{"formula": "CH₂C adsorbed on Si-terminated t-MoSi₂(112)", "xc": "RPBE//rev-vdW-DF2", "remark": "the same calculation in rev-vdW-DF2 missed its lab check; the surface itself rearranges", "formation energy (reference species: CH₄(g), H₂(g)) [eV]": 2.75}